Mg4Pd2Sn3 in C2/m
functional: r²SCAN
bare conduction-electron plasma energy Ep: 5.18 eV
minimum Drude plasma frequency over polarization directions: 4.88 eV
lowest plasmon energy: 13.27 eV
plasmonic quality factor −ε1/ε2 at 633 nm: 0.38
solar absorptivity of the opaque material: 32 %
fraction of daylight transmitted by a 10-nm-thick film: 24 %

Sr2MgSbO6 in Fm-3m
functional: r²SCAN
bare conduction-electron plasma energy Ep: 1.93 eV
lowest plasmon energy: 1.25 eV
optical transparency window width ΔE above the plasmon: 0.00 eV
solar absorptivity of the opaque material: 80 %
fraction of daylight transmitted by a 10-nm-thick film: 99 %
average interband ε₂ between 800 and 2500 nm: 2.9

Ti4MoC5 in R-3m
functional: r²SCAN
bare conduction-electron plasma energy Ep: 3.73 eV
minimum Drude plasma frequency over polarization directions: 3.41 eV
lowest plasmon energy: 12.25 eV
solar absorptivity of the opaque material: 48 %
fraction of daylight transmitted by a 10-nm-thick film: 28 %
bandwidth of hyperbolic dispersion: 0.00 eV

Sc6Pt5Sn in P2/m
functional: r²SCAN
bare conduction-electron plasma energy Ep: 4.24 eV
minimum Drude plasma frequency over polarization directions: 3.64 eV
lowest plasmon energy: 12.55 eV
plasmonic quality factor −ε1/ε2 at 633 nm: 0.46
solar absorptivity of the opaque material: 41 %
fraction of daylight transmitted by a 10-nm-thick film: 48 %

ZnInAl in P21/m
functional: r²SCAN
bare conduction-electron plasma energy Ep: 7.41 eV
minimum Drude plasma frequency over polarization directions: 6.24 eV
lowest plasmon energy: 12.38 eV
plasmonic quality factor −ε1/ε2 at 633 nm: 0.90
solar absorptivity of the opaque material: 20 %
fraction of daylight transmitted by a 10-nm-thick film: 10 %

Ba2Pt6AlGe in C2/m
functional: r²SCAN
bare conduction-electron plasma energy Ep: 2.89 eV
minimum Drude plasma frequency over polarization directions: 2.06 eV
lowest plasmon energy: 11.55 eV
solar absorptivity of the opaque material: 47 %
fraction of daylight transmitted by a 10-nm-thick film: 23 %
bandwidth of hyperbolic dispersion: 0.00 eV

Ca2Mg6Ge3 in P-62m
functional: r²SCAN
bare conduction-electron plasma energy Ep: 2.60 eV
minimum Drude plasma frequency over polarization directions: 2.01 eV
lowest plasmon energy: 12.40 eV
solar absorptivity of the opaque material: 50 %
fraction of daylight transmitted by a 10-nm-thick film: 20 %
bandwidth of hyperbolic dispersion: 0.00 eV

Nb3ZnN in Cmcm
functional: r²SCAN
bare conduction-electron plasma energy Ep: 3.31 eV
minimum Drude plasma frequency over polarization directions: 2.91 eV
lowest plasmon energy: 9.54 eV
solar absorptivity of the opaque material: 42 %
fraction of daylight transmitted by a 10-nm-thick film: 18 %
bandwidth of hyperbolic dispersion: 0.00 eV

Zr5Sb in C2/m
functional: r²SCAN
bare conduction-electron plasma energy Ep: 3.08 eV
minimum Drude plasma frequency over polarization directions: 2.81 eV
lowest plasmon energy: 16.74 eV
plasmonic quality factor −ε1/ε2 at 633 nm: 0.15
solar absorptivity of the opaque material: 40 %
fraction of daylight transmitted by a 10-nm-thick film: 24 %

BiCoSe2 in R-3m
functional: r²SCAN
bare conduction-electron plasma energy Ep: 4.71 eV
minimum Drude plasma frequency over polarization directions: 1.46 eV
lowest plasmon energy: 18.96 eV
interband absorption edge: 0.38 eV
solar absorptivity of the opaque material: 43 %
fraction of daylight transmitted by a 10-nm-thick film: 23 %

CaIrZnIn in Cmc21
functional: r²SCAN
bare conduction-electron plasma energy Ep: 4.23 eV
minimum Drude plasma frequency over polarization directions: 2.05 eV
lowest plasmon energy: 12.64 eV
plasmonic quality factor −ε1/ε2 at 633 nm: 0.56
solar absorptivity of the opaque material: 38 %
fraction of daylight transmitted by a 10-nm-thick film: 30 %

Hf2NiZn in P4/mmm
functional: r²SCAN
bare conduction-electron plasma energy Ep: 3.33 eV
minimum Drude plasma frequency over polarization directions: 2.39 eV
lowest plasmon energy: 15.23 eV
solar absorptivity of the opaque material: 45 %
fraction of daylight transmitted by a 10-nm-thick film: 27 %
bandwidth of hyperbolic dispersion: 0.00 eV

VMo2Al in Ama2
functional: r²SCAN
bare conduction-electron plasma energy Ep: 2.45 eV
minimum Drude plasma frequency over polarization directions: 2.30 eV
lowest plasmon energy: 21.49 eV
solar absorptivity of the opaque material: 38 %
fraction of daylight transmitted by a 10-nm-thick film: 14 %
bandwidth of hyperbolic dispersion: 0.00 eV

hcp Fe in P63/mmc
functional: r²SCAN
bare conduction-electron plasma energy Ep: 6.98 eV
minimum Drude plasma frequency over polarization directions: 6.86 eV
lowest plasmon energy: 14.51 eV
plasmonic quality factor −ε1/ε2 at 633 nm: 0.17
solar absorptivity of the opaque material: 36 %
fraction of daylight transmitted by a 10-nm-thick film: 23 %
lab value: Fe (Im-3m): plasma energy 4.1 eV

Y2HfZrAs4 in P2/m
functional: r²SCAN
bare conduction-electron plasma energy Ep: 4.65 eV
minimum Drude plasma frequency over polarization directions: 4.44 eV
lowest plasmon energy: 17.68 eV
solar absorptivity of the opaque material: 55 %
fraction of daylight transmitted by a 10-nm-thick film: 42 %
bandwidth of hyperbolic dispersion: 0.00 eV

Sc2RuGe in P4/mmm
functional: r²SCAN
bare conduction-electron plasma energy Ep: 4.77 eV
minimum Drude plasma frequency over polarization directions: 3.76 eV
lowest plasmon energy: 15.61 eV
plasmonic quality factor −ε1/ε2 at 633 nm: 0.00
solar absorptivity of the opaque material: 44 %
fraction of daylight transmitted by a 10-nm-thick film: 26 %

NbMn4Zn in F-43m
functional: r²SCAN
bare conduction-electron plasma energy Ep: 2.43 eV
lowest plasmon energy: 16.20 eV
plasmonic quality factor −ε1/ε2 at 633 nm: 0.16
solar absorptivity of the opaque material: 37 %
fraction of daylight transmitted by a 10-nm-thick film: 15 %
average interband ε₂ between 800 and 2500 nm: 55

MgCu5Zn2 in Immm
functional: r²SCAN
bare conduction-electron plasma energy Ep: 7.81 eV
minimum Drude plasma frequency over polarization directions: 7.61 eV
lowest plasmon energy: 12.32 eV
plasmonic quality factor −ε1/ε2 at 633 nm: 1.4
solar absorptivity of the opaque material: 21 %
fraction of daylight transmitted by a 10-nm-thick film: 31 %

SrNi2Al3 in Cmcm
functional: r²SCAN
bare conduction-electron plasma energy Ep: 3.41 eV
minimum Drude plasma frequency over polarization directions: 3.33 eV
lowest plasmon energy: 14.21 eV
solar absorptivity of the opaque material: 46 %
fraction of daylight transmitted by a 10-nm-thick film: 33 %
bandwidth of hyperbolic dispersion: 0.00 eV

BaAg10Ga2 in Fmmm
functional: r²SCAN
bare conduction-electron plasma energy Ep: 4.88 eV
minimum Drude plasma frequency over polarization directions: 4.13 eV
lowest plasmon energy: 7.39 eV
plasmonic quality factor −ε1/ε2 at 633 nm: 1.5
solar absorptivity of the opaque material: 24 %
fraction of daylight transmitted by a 10-nm-thick film: 34 %

LaPd3Rh4O12 in Im-3
functional: r²SCAN
bare conduction-electron plasma energy Ep: 1.05 eV
lowest plasmon energy: 22.86 eV
solar absorptivity of the opaque material: 65 %
fraction of daylight transmitted by a 10-nm-thick film: 41 %
average interband ε₂ between 800 and 2500 nm: 8.8

La2ZnGa in Fm-3m
functional: r²SCAN
bare conduction-electron plasma energy Ep: 3.28 eV
lowest plasmon energy: 12.10 eV
plasmonic quality factor −ε1/ε2 at 633 nm: 0.14
solar absorptivity of the opaque material: 38 %
fraction of daylight transmitted by a 10-nm-thick film: 18 %
average interband ε₂ between 800 and 2500 nm: 42

BaCaZn2 in P4/mmm
functional: r²SCAN
bare conduction-electron plasma energy Ep: 4.53 eV
minimum Drude plasma frequency over polarization directions: 4.16 eV
lowest plasmon energy: 9.00 eV
plasmonic quality factor −ε1/ε2 at 633 nm: 0.63
solar absorptivity of the opaque material: 34 %
fraction of daylight transmitted by a 10-nm-thick film: 43 %

WRu3 in I4/mmm
functional: r²SCAN
bare conduction-electron plasma energy Ep: 6.93 eV
minimum Drude plasma frequency over polarization directions: 6.83 eV
lowest plasmon energy: 10.33 eV
plasmonic quality factor −ε1/ε2 at 633 nm: 0.44
solar absorptivity of the opaque material: 27 %
fraction of daylight transmitted by a 10-nm-thick film: 11 %

YRu2BC in Cmcm
functional: r²SCAN
bare conduction-electron plasma energy Ep: 3.84 eV
minimum Drude plasma frequency over polarization directions: 2.84 eV
lowest plasmon energy: 17.69 eV
solar absorptivity of the opaque material: 41 %
fraction of daylight transmitted by a 10-nm-thick film: 21 %
bandwidth of hyperbolic dispersion: 0.00 eV

Th2Hg in I4/mcm
functional: r²SCAN
bare conduction-electron plasma energy Ep: 4.06 eV
minimum Drude plasma frequency over polarization directions: 3.72 eV
plasmonic quality factor −ε1/ε2 at 633 nm: 0.78
solar absorptivity of the opaque material: 27 %
fraction of daylight transmitted by a 10-nm-thick film: 18 %
average interband ε₂ between 800 and 2500 nm: 66

IrIn3F in Cmmm
functional: r²SCAN+rVV10
bare conduction-electron plasma energy Ep: 4.71 eV
minimum Drude plasma frequency over polarization directions: 4.51 eV
lowest plasmon energy: 1.81 eV
optical transparency window width ΔE above the plasmon: 0.29 eV
solar absorptivity of the opaque material: 46 %
fraction of daylight transmitted by a 10-nm-thick film: 79 %

HfNbAg2Ge4 in P4mm
functional: r²SCAN
bare conduction-electron plasma energy Ep: 3.26 eV
minimum Drude plasma frequency over polarization directions: 2.22 eV
lowest plasmon energy: 16.92 eV
solar absorptivity of the opaque material: 41 %
fraction of daylight transmitted by a 10-nm-thick film: 16 %
bandwidth of hyperbolic dispersion: 0.00 eV

Mo2GeC in P63/mmc
functional: r²SCAN
bare conduction-electron plasma energy Ep: 5.37 eV
minimum Drude plasma frequency over polarization directions: 4.99 eV
lowest plasmon energy: 22.68 eV
plasmonic quality factor −ε1/ε2 at 633 nm: 0.44
solar absorptivity of the opaque material: 38 %
fraction of daylight transmitted by a 10-nm-thick film: 23 %

Ta2RuAu in I4/mmm
functional: r²SCAN
bare conduction-electron plasma energy Ep: 6.12 eV
minimum Drude plasma frequency over polarization directions: 5.81 eV
lowest plasmon energy: 14.49 eV
solar absorptivity of the opaque material: 38 %
fraction of daylight transmitted by a 10-nm-thick film: 14 %
bandwidth of hyperbolic dispersion: 0.00 eV

YZr2P3 in Immm
functional: r²SCAN
bare conduction-electron plasma energy Ep: 5.23 eV
minimum Drude plasma frequency over polarization directions: 4.66 eV
lowest plasmon energy: 17.94 eV
solar absorptivity of the opaque material: 49 %
fraction of daylight transmitted by a 10-nm-thick film: 47 %
bandwidth of hyperbolic dispersion: 0.00 eV

Ca2Cu3Ge2 in C2/m
functional: r²SCAN
bare conduction-electron plasma energy Ep: 4.29 eV
minimum Drude plasma frequency over polarization directions: 2.85 eV
lowest plasmon energy: 13.91 eV
plasmonic quality factor −ε1/ε2 at 633 nm: 0.30
solar absorptivity of the opaque material: 43 %
fraction of daylight transmitted by a 10-nm-thick film: 29 %